First-principles data

K$_{2}$MnCrCl$_{6}$ [I4/m, no. 87] by r2SCAN+U+rVV10 -> nearest neighbours (Cr–Cl) 2.40 Å, nearest neighbours (Mn–Cl) 2.49 Å, nearest neighbours (K–Cl) 3.20 Å
Ti2Ni9Sn [P4/mmm] by r2SCAN -> electrons per atom (filled shells, Sn 5p) 3.0, band centre from the Fermi level (filled shells, Sn 5p) -4.77 eV